1. Zn5In2Sn5N12 (space group Pc), (010) surface: r2SCAN+rVV10 E$_{surf}$ 1.78 J/m²
2. LaTh$_{3}$C$_{4}$ (001) (space group Cm): r2SCAN+rVV10 E$_{surf}$ 0.78 J/m²